Simulation summary

Task: estimate the HSE06 hybrid DFT result for a (100) slab of ZrTiAs in I4/mmm (film thickness 7.5 Å) (remark: doubtful: it includes the strain energy of another functional's geometry).
Answer: surface energy γ 2.1 J/m²

Q: What does HSE06 hybrid DFT give for a neutral Sr antisite on the Na site in NaSr2RuO6 in P21/c (supercell of 40 atoms) (remark: doubtful)?
A: The calculated largest gap near E_F is 0.447 eV.